DFT results

Ca6Mg3Ag2Au (Cmmm)
functional: PBEsol
mean Ag–neighbor distance (8 nearest neighbors): 3.136 Å